Calculated properties

According to r2SCAN meta-GGA, Ba2Ge (Pnma) has a calculated least direct gap of 0.19 eV.

At the r2SCAN meta-GGA level, SrY2PdO6 (P21/c) shows a distance to the next valence band of 0.00 eV.